Compound  Space group  System  Theory  Remark  Result
gas-phase reaction Ti(NEt2)4 + H2O → Ti(NEt2)3(OH) + HNEt2  -  -  ωB97M-V//PBE0-D3(BJ)  not checked against measurements; the barrier from the reactants' complex may be much higher  HTS − ΣH(separated reactants) at 298 K, one step 1.3 kJ/mol; one-step Gibbs free energy barrier at 298 K and 1 bar relative to the separated reactants 59 kJ/mol; one-step Gibbs free energy barrier at 500 K and 1 bar relative to the separated reactants 95 kJ/mol; one-step Gibbs free energy barrier at 700 K and 1 bar relative to the separated reactants 130 kJ/mol
the reaction CH2CHCH(CH2)O* → CH2CH(O)CHCH* + H* on Ir(111)  -  -  r2SCAN+rVV10//rev-vdW-DF2  not checked against measurements  ΔE of reaction with adsorbates at infinite separation -0.06 eV
O interstitial in a TaN(001)/amorphous HfO₂/TaN(001) stack  -  6.6 Å from the electrode's outer plane at interface 1, in the amorphous HfO2, 8.0×10¹³ per cm²  DFT (r2SCAN)  one site in one model; the defect moves or rebonds away from this site; includes a wider rearrangement of the stack; only one void was searched; not checked against measurements  E_f at the electrode's EF (O₂ molecule reference) -4.00 eV
a-InGaZnO (In:Ga:Zn = 1:3:2)  -  36 Ga atoms, defect-free, quenched sample 5  HSE06 on r2SCAN geometries  such values missed their lab check; a learned potential made the glass  mean absolute ⁷¹Ga quadrupolar coupling constant C_Q over all sites 15.4 MHz; mean absolute ⁷¹Ga C_Q of the 28 GaO4 sites 16.1 MHz; mean absolute ⁷¹Ga C_Q of the 7 GaO5 sites 13.6 MHz
a-Si₃N₄ (NH₂ areal density = 4.3 nm⁻², NH areal density = 4.3 nm⁻²)  -  etch step (*N)SiF3 + HCl(g) → *NH + SiClF3(g) (HCl breaking the last Si-N back bond; once the site has reacted with 2 HF), at the Si that starts bonded to F at 1.58, F at 1.58, F at 1.58 and N at 1.67 Å, whose 1.67 Å bond breaks, 1.16 nm² cell  RPBE//r2SCAN+rVV10  not checked against measurements; its edge-sharing tetrahedra may be unusually reactive; one patch of a glass that a learned potential made; one site of one small amorphous model; the surface is metastable, as it has a lower form  energy of the separated products relative to the separated reactants -0.04 eV; adsorbed product complex energy with respect to the isolated reactants 0.18 eV; desorption energy E_des of the volatile product -0.22 eV
adsorbed Si(CH₃)₂ on Cu(111)  -  -  rev-vdW-DF2  -  Bader net charge Q_ads 0.27 e; ΔWF on adsorption, 0.9 nm² per adsorbate -0.64 eV; harmonic ν_max of the adsorbate 3016 cm^-1
cubic Rh  Fm3̄m  bound pair of Rh vacancies  RPBE  not checked against measurements  complex binding energy (isolated defects minus complex) for 2 × Rh vacancy 0.04 eV
gas-phase dissociative electron attachment e⁻ + InH3(SMe2) → InH2(SMe2)⁻ + H  -  -  B2GP-PLYP-D3(BJ)//ωB97X-D3(BJ)  not checked against measurements  thermodynamic threshold energy at 0 K 2.01 eV
cubic SiC  F4̄3m  primary knock-on carbon atom, bonded to 4 Si, 184-atom cell at 0 K, kicked about 3° off [-1-1-1], 3° from pointing at a bonded neighbour, on a line that passes 0.1 Å from the Si atom 1.9 Å ahead, one trajectory after a recoil of 46.9 eV  r2SCAN molecular dynamics  -  PKA displacement at t = 269.8 fs 0.28 angstrom
gas-phase dissociative electron attachment e⁻ + Ti(OiPr)2 → Ti(OiPr)⁻ + OiPr  -  -  B2GP-PLYP-D3(BJ)//ωB97X-D3(BJ)  not checked against measurements  thermodynamic threshold energy at 0 K 4.50 eV
reaction HfI* → Hf* + I* on Si-terminated HfSi(210) (axes b < c < a)  -  -  optB88-vdW//rev-vdW-DF2  the same calculation in rev-vdW-DF2 missed its lab check; the top lies below the separated reactants or products  intrinsic activation energy of the surface step, from the adsorbed reactant 0.84 eV
sinoite (Si₂N₂O)  -  V_N–F_O complex, charge -1, spin 1/2, about C1 symmetry, nucleus: Si with 3 N at 1.75 to 1.77 Å and 1 Si at 2.51 Å, 2.51 Å from the atom with the most spin  hybrid DFT (HSE06)  -  net unpaired spin inside the atomic Voronoi polyhedron 0.183 electrons; s-orbital spin population in the atom's PAW sphere 0.056 electrons; local p-channel spin population (PAW-sphere projection) 0.063 electrons; d contribution to the site's PAW-sphere spin magnetisation 0.003 electrons
amorphous Al2O3 with 7.2 OH per nm²  -  reaction Mo(CO)6 → Mo(CO)5* + CO at a full inhibitor layer of butylamine (bound by BuNH2 + OH* → C4H10N* + H2O; 3.6 per nm²), less one molecule per cell,, 1.11 nm² cell  r2SCAN+rVV10  not checked against measurements; one patch of a glass that a learned potential made; the separated products may be too high; the slab has a lower form  energy of the separated products relative to the separated reactants 0.70 eV
the gas-phase reaction SnMe3(NiPr2) → SnMe3(NHiPr) + propene  -  -  r2SCAN-D4//PBE0-D3(BJ)  not checked against measurements  298 K reaction enthalpy 60.8 kJ/mol
monoclinic ZrO₂  P2₁/c  Oᵢ–Ge_Zr complex, charge -2, on the O site with 3 Zr at 2.05 to 2.16 Å, atom: O with 3 Zr at 2.04 to 2.28 Å and 4 O at 2.42 to 2.61 Å, part of the defect  HSE06 ΔSCF on r2SCAN geometries  such values missed their lab check  O 1s XPS chemical shift vs. the mean of all oxygen sites in the defect-free crystal -1.33 eV
a-InZnO (In:Zn = 1:3)  -  O atom (bonded to 3 In and 1 Zn; 2.95 Å from the defect) at an O vacancy holding two H (charge +2; as one H on metal and a hydroxyl; the missing O was bonded to 3 In and 1 Zn; nearest metals Zn at 2.1 Å, In at 2.1 Å, In at 2.2 Å, In at 2.7 Å and Zn at 2.8 Å)  DFT (r2SCAN)  such values missed their lab check; a learned potential made the glass  ¹⁷O quadrupolar coupling constant C_Q -4.10 MHz; ηQ 0.85
OSG (SiCOH) with one methyl group per Si atom (modeled as Si₂₂C₂₂O₃₃H₆₆)  -  one HCl molecule, at one cell's bottleneck, centred 1.96 Å from the nearest atom of the undisturbed glass, closest contact H to O 1.68 Å, at the transition state  r2SCAN+rVV10  the glass is a bond-switching model; one of the path's saddles is unconfirmed, so the barrier may be too low; a lower path may be missing  highest harmonic frequency from the guest-only partial Hessian 2380 cm^-1; rigid-host harmonic frequency ω of guest mode 2 (in descending order of frequency) 690 cm^-1; rigid-host harmonic frequency ω of guest mode 3 (in descending order of frequency) 520 cm^-1; rigid-host harmonic frequency ω of guest mode 4 (in descending order of frequency) 160 cm^-1; rigid-host harmonic frequency ω of guest mode 5 (in descending order of frequency) 110 cm^-1
NiAl  Pm-3m  Na migration by the vacancy mechanism, on Ni's site, paired with a vacancy of Ni  DFT (r2SCAN)  not checked against measurements  binding energy of the solute–vacancy pair (positive values mean binding) 0.10 eV
diamond-cubic Ge  Fd3̄m  Ag_Ge, net spin 1 μB at charge 0 and 2 μB at charge -1  HISS  the spin is unsure  configuration-coordinate difference ΔQ between the q = 0 and q = -1 equilibrium geometries 2.39 amu^½ Å; ΔR_max between charge states 0 and -1 0.11 angstrom
aqueous [Ru(C4H4NO2)(H2O)5]²⁺  -  octahedral, doublet, ligand bound by 1 amide N; ligand, in any protonation state: succinimidate  B3LYP-D4/C-PCM with 12 explicit outer waters  -  mean bond length from Ru to the ligand's amide N 2.079 Å; mean Ru–O(water) bond distance 2.053 angstrom; number of H-bonds donated by the solute to the outer waters 8; nHB accepted from outer-shell waters 3
an isolated pair of neutral Mg and Sb atoms  -  lowest electronic state found, relative to the separate atoms  scalar-relativistic Hartree-Fock  not checked against measurements; the basis may hold a barely bound electron too tightly  two-body interaction energy at 0.4 Å separation 2209.2 eV
the second intermediate in the aqueous cleavage of the Si-O bond of SiF-O at a corner of the cage Si4O6, whose other corners bear H (a cluster model of SiO2) by acid hydrolysis with H3O⁺  -  3 further explicit waters, etchant at 1 mol/L, associative path; at this point: adduct  ωB97M-V/SMD//B3LYP-D4  -  Wiberg bond index of the Si–O bond to the leaving group 0.60; charge of the central Si in Knizia's intrinsic atomic orbital scheme 1.87 e; IAO partial charge of the leaving oxygen atom -1.02 e
gas-phase electron-impact dissociative ionization e + GaH(OH₂) → Ga(OH₂)⁺ + H + 2e  -  -  r2SCAN-D4//ωB97X-D3(BJ)  not checked against measurements  thermodynamic threshold energy at 0 K 8.08 eV
a-SiO₂ after densification  -  one NH3 molecule, at one cell's bottleneck, in a ring of 8 Si and 8 O atoms, centred 1.9 Å from the nearest atom of the undisturbed glass, closest contact H to O 1.99 Å  r2SCAN+rVV10  not checked against measurements; the glass is a bond-switching model  activation energy for permeation, from the gas phase to the top of the easiest path through the glass 0.79 eV; overall diffusion barrier along the optimal minimum-energy path (MEP) through the glass, referenced to the lowest-energy site 1.40 eV; ZPE correction to the activation energy of permeation 0.14 eV